BEEF-vdW gives CaAu2AgZn2 (space group P-3m1) (-3% biaxial strain in the (0001) plane, other dimensions held) a D(E) averaged from about 0.2 eV below to about 0.2 eV above EF of 0.385 states/eV per atom, a strain energy per atom of 21.76 meV per atom and a mean in-plane stress (negative in compression) of -6.159 GPa.